First-principles data

- decomposition of surface-bound IrH(PF3)4 to surface-bound Ir(PF3)4 and H on Ir(111) with 5.0 coadsorbed O atoms per nm², in-plane cell area 1.61 nm²: r2SCAN+rVV10//rev-vdW-DF2 (remark: this method puts whole depositions too far uphill; a pose with a barely broken bond is lower; an adsorbed state may be short-lived) surface reaction energy ΔE, each adsorbate in its own cell -0.75 eV
- intermediate in the aqueous cleavage of the Si-N bond of Si(NHSiH3)2(OH)-NHSiH3 (a cluster model of silicon nitride) by water (helped by acetic acid), 3 further explicit waters, etchant at 1 mol/L, associative path; at this point: adduct: ωB97M-V/SMD//B3LYP-D4 Si-N Wiberg bond order (bond to the leaving group) 0.39, IAO partial charge of the central Si 1.75 e, charge of the departing N atom in the intrinsic atomic orbital basis -0.94 e